DFT results

Calculations on a N–Sn defect pair (N<sub>O</sub>–Sn<sub>In</sub>) in bixbyite In<sub>2</sub>O<sub>3</sub> (charge +1, spin 1/2, on the In site with 6 O at a mean 2.18 Å, about C1 symmetry, nucleus: In with 5 O at 2.16 to 2.23 Å and 1 N at 2.17 Å, 2.17 Å from the atom with the most spin) with r2SCAN on HSE06 geometries (remark: the isotropic part lacks core polarization) yield an A<sub>iso</sub>(¹¹⁵In) of -170 MHz and an axial hyperfine parameter b for indium-115 (with A∥ = a + 2b) of -1.28 MHz.